## the reaction CH2C* → CH2* + C* on Ni(111)
optB88-vdW//rev-vdW-DF2 results
remark: the same calculation in rev-vdW-DF2 missed its lab check
barrier height from the adsorbed reactant to the transition state: 1.68 eV

## the reaction TiCl2* → TiCl* + Cl* on Si/Ti-terminated C54-TiSi2(131) (axes a < b < c)
r2SCAN+rVV10//rev-vdW-DF2 results
remark: the same calculation in rev-vdW-DF2 missed its lab check; the saddle has no imaginary mode on a rigid slab
barrier height from the adsorbed reactant to the transition state: 1.27 eV